Computed values

According to CCSD(T)//ωB97X-D3(BJ), the gas-phase dissociation SiMe2(OSiMe3) → SiMe(OSiMe3) + CH3 (remark: not checked against measurements) has a bond dissociation energy at 0 K of 2.27 eV.

According to PBEsol + transition-state theory with r2SCAN vibrations, RhSi (P2$_1$3) (stoichiometric crystal) (remark: the same calculation in r2SCAN missed its lab check on diffusion in compounds; a lower path may exist) has a Arrhenius activation energy at 300 °C of the net-transport (not tracer) diffusivity of Rh of 3.75 eV, a log10 of the net-transport (not tracer) diffusivity of Rh in cm²/s at 100 °C of -50.6, a log10 of the net-transport (not tracer) diffusivity of Rh in cm²/s at 300 °C of -32.9 and a log10 of the net-transport (not tracer) diffusivity of Rh in cm²/s at 400 °C of -28.0.

At the r2SCAN-D4/SMD//B3LYP-D4 level, the aqueous cleavage of the Al-O bond of [Al(OH)3-OSi(OH)3]⁻ (a cluster model of a silicate of Al) by F⁻ (3 further explicit waters, etchant at 1 mol/L, a path on which the metal first binds the new group) (remark: this method missed its lab check; continuum solvation is poor at so high a charge; the metal has fewer neighbors than in many solids, so may react far more easily than its film; the metal may hold too few waters; ωB97M-V's barriers on metals are below measured ones; forms with a further bridge, which can be much lower, were left out) shows a Gibbs energy barrier at 25 °C (largest rise from the reactants or any minimum reached first) of 41.8 kJ/mol and a log10 of the Eyring rate per bond in s⁻¹ (25 °C, 1 mol/L of etchant) of 5.5.

According to HSE06 (relaxed in HSE06), interstitial O in amorphous In-Ga-Zn-O with an In:Ga:Zn atomic ratio of 5:1:3 (at a site where it rests at charge 0 as a peroxide ion, with O bonded to Zn at 1.97 Å, In at 2.35 Å, and O bonded to In at 2.11 Å, In at 2.16 Å) (remark: a learned potential made the glass; not checked against measurements, and a related check on crystals missed; one site in one model) has a transition level below conduction band (0/-1) of 0.45 eV, a transition level below conduction band (-1/-2) of 0.73 eV, a transition level above valence band (0/-2) of 1.49 eV, a transition level above valence band (0/-1) of 1.63 eV and a transition level above valence band (-1/-2) of 1.35 eV.

At the r2SCAN with HSE06 band edges level, an Al atom occupying a Ti lattice site ($\mathrm{Al_{Ti}}$) in anatase TiO$_2$ (I4$_1$/amd) (in the growth that favours it most, with chemical potentials relative to the elements of -6.62 eV for Al and -7.8 eV for Ti) (remark: not checked against measurements) shows a formation energy with Fermi level at valence band top (charge +3) of -0.20 eV, a formation energy with Fermi level at valence band top (charge +2) of 0.05 eV, a formation energy with Fermi level at valence band top (charge -1) of 2.74 eV and a formation energy with Fermi level in mid gap of 0.92 eV.

According to GGA-PBEsol, MoPt$_2$ (Immm) (remark: not checked against measurements; the lattice has imaginary phonons at 295 K in one or more functionals) has an electron-phonon coupling constant λ of 0.457, a transport electron-phonon coupling constant λ_tr (along a) of 0.705, a transport electron-phonon coupling constant λ_tr (along b) of 0.432, a transport electron-phonon coupling constant λ_tr (along c) of 0.450 and a logarithmic average phonon energy ω_log of 16.6 meV.

At the ωB97M-V/SMD//B3LYP-D4 level, HF$_2$⁻ attack on a Si(OH)$_3$-GeH$_3$ cluster representing SiGe with Si–Ge bond rupture in aqueous medium (3 further explicit waters, etchant at 1 mol/L, associative path) (remark: this method missed its lab check; ωB97M-V's barriers for Ge and SiGe are far above those from measured etch rates) shows a Gibbs energy barrier at 25 °C (largest rise from the reactants or any minimum reached first) of 40.2 kJ/mol, a log10 of the Eyring rate per bond in s⁻¹ (25 °C, 1 mol/L of etchant) of 5.7 and a log10 of the second-order Eyring rate constant per bond in L mol⁻¹ s⁻¹ (25 °C, dilute limit) of 5.7.

According to r²SCAN, an O atom (bonded to 2 In and 1 Ga; 3.25 Å from the defect) at an O vacancy holding one H (charge +1; as H on metal; the missing O was bonded to 3 In and 1 Zn; nearest metals Zn at 1.9 Å, In at 2.1 Å, In at 2.5 Å, In at 2.6 Å and Zn at 3.5 Å) in amorphous In-Ga-Zn-O (In:Ga:Zn = 2:1:1) (remark: such values missed their lab check; a learned potential made the glass) has a quadrupole coupling C_Q of ¹⁷O of 4.32 MHz and a field-gradient asymmetry η of 0.51.

According to HSE06 on r2SCAN geometries, a Zn atom (bonded to 5 O; 3.29 Å from the defect) at an O vacancy holding two H (charge 0; as two H on metals; the missing O was bonded to 1 In, 2 Ga and 1 Zn; nearest metals Ga at 1.8 Å, Ga at 2.1 Å, In at 2.1 Å, Zn at 2.6 Å and Zn at 3.6 Å) in amorphous In-Ga-Zn-O (In:Ga:Zn = 1:2:1) (remark: such values missed their lab check; a learned potential made the glass) has a quadrupole coupling C_Q of ⁶⁷Zn of -18.6 MHz.

At the r²SCAN level, an O atom (bonded to 2 In and 2 Ga; to 2 In and 1 Ga without the defect; 2.31 Å from the defect) at an O vacancy (charge +2; the missing O was bonded to 1 In, 2 Ga and 1 Zn; nearest metals Zn at 2.0 Å, In at 2.1 Å, Ga at 2.2 Å, Ga at 2.3 Å and In at 3.7 Å) in amorphous In-Ga-Zn oxide (In:Ga:Zn = 3:1:2) (remark: such values missed their lab check; a learned potential made the glass; includes a lasting rearrangement of the glass) shows a quadrupole coupling C_Q of ¹⁷O of 4.91 MHz and a field-gradient asymmetry η of 0.16.

At the r2SCAN-D4/SMD//B3LYP-D4 level, the aqueous reaction of the HF$_2$⁻ ion with Y(OH)$_2$(H$_2$O)–OSi(OH)$_3$ (a molecular model of yttrium silicate) to cleave the Y–O linkage (3 further explicit waters, etchant at 1 mol/L, a path on which the metal first binds the new group) (remark: this method missed its lab check; includes the metal's uptake of water; the metal may hold too few waters; forms with a further bridge, which can be much lower, were left out) shows a Gibbs energy of the reactant complex relative to the separated reactants (25 °C) of -74.3 kJ/mol, a Gibbs energy of the first transition state relative to the separated reactants (Y-F forms, 25 °C) of -69.8 kJ/mol, a Gibbs energy of the first intermediate relative to the separated reactants (with the bond whole and a new group other than water on the metal, 25 °C) of -99.3 kJ/mol, a Gibbs energy of the second transition state relative to the separated reactants (Y-F forms, 25 °C) of -77.3 kJ/mol, a Gibbs energy of the second intermediate relative to the separated reactants (with the bond whole and a new group other than water on the metal, 25 °C) of -114.7 kJ/mol and a Gibbs energy of the third transition state relative to the separated reactants (2 H transfers, 25 °C) of -103.7 kJ/mol.

At the HSE06 at r2SCAN's lattice level, a C atom occupying a N lattice site ($\mathrm{C_{N}}$) in β-Si$_3$N$_4$ (P6$_3$/m) (charge -1, Cs symmetry) shows a mean distance from C to 3 Si neighbours (for the defect's C) of 1.739 Å.